Calculated properties

* InGaS$_3$ (space group Cc, no. 9): DFT (PBE) (remark: doubtful: it includes the strain energy of another functional's geometry) formation enthalpy -0.6 eV/atom
* PtNiGe2 (space group Pmc21): DFT (PBE) (remark: doubtful: it includes the strain energy of another functional's geometry) formation enthalpy -0.3 eV/atom
* Sc2AlInO6 (space group R3): MACE-MPA-0 (machine-learned potential) formation enthalpy -3.0 eV/atom
* SnSi$_3$S$_4$Se$_4$ (space group P1, no. 1): MACE-MPA-0 (machine-learned potential) formation enthalpy -0.5 eV/atom
* CuZnSSe (space group P3m1, no. 156): PET-OMat-S (machine-learned potential) formation enthalpy -0.4 eV/atom
* MgHg$_2$S$_2$Se (space group P3m1, no. 156): PET-OMAD-S (machine-learned potential) formation enthalpy -0.6 eV/atom
* K$_4$AgAuAs$_2$ (space group C2/m, no. 12): DFT (PBE) formation enthalpy -0.5 eV/atom
* Ge$_2$PBr (space group Pmn2$_1$, no. 31): DFT-LDA (remark: doubtful: it includes the strain energy of another functional's geometry) formation enthalpy -0.3 eV/atom
* Al$_2$TaNbO$_8$ (space group Cm, no. 8): DFT-LDA formation enthalpy -3.3 eV/atom
* CuHfZr (space group C2/m, no. 12): DFT (PBEsol) formation enthalpy -0.1 eV/atom
* TaNbSb$_2$ (space group Imm2, no. 44): PET-OMat-S+D3(BJ) (machine-learned potential) formation enthalpy -0.1 eV/atom
* Sn$_4$S$_5$Te$_2$Se (space group Cm, no. 8): DFT (PBEsol) formation enthalpy -0.3 eV/atom